amorphous phase of InGaZnO4 (3 K/ps quench), Ga atom (bonded to 4 O; 3.71 Å from the defect) at an O vacancy holding one H (charge -1; as H on metal; the missing O was bonded to 2 In, 1 Ga and 1 Zn; nearest metals In at 1.3 Å, In at 2.1 Å, Ga at 2.3 Å, Zn at 2.7 Å and Ga at 3.4 Å) by r2SCAN meta-GGA (remark: such values missed their lab check; a learned potential made the glass; metals trap two of the electrons, and in HSE06 such forms are almost never as stable as charge +1) => ⁷¹Ga quadrupolar coupling constant C_Q 23.3 MHz, quadrupole asymmetry parameter η 0.03
am-SiO2 with a surface OH concentration of 4.1 per nm², Cl atom (bonded to In; accepting an H bond from O) of intact adsorbed InCl3, θ = 0.69 nm⁻² by r2SCAN ΔSCF on r2SCAN+rVV10 geometries (remark: its lab check passed, but had no case like this; one small patch, and a learned potential made the glass; the surface is metastable, as it has a lower form) => Cl 2p3/2 BE (vs. E_vac of the adsorbate-free surface, one-point calibration to experiment) 204.97 eV